CHOH adsorbed on the Mo(110) surface precovered with 1.7 × 10^14 (CH3)3CN/cm², 1.75 nm² of surface per periodic cell by rev-vdW-DF2 => shortest interfacial C–Mo bond, adsorbate C to surface Mo 2.11 Å, shortest interfacial H–Mo bond, adsorbate H to surface Mo 2.06 Å, shortest interfacial O–Mo bond, adsorbate O to surface Mo 2.31 Å, C–H bond distance in the adsorbate 1.15 Å, C–O bond distance in the adsorbate 1.46 Å, O–H bond distance in the adsorbate 0.98 Å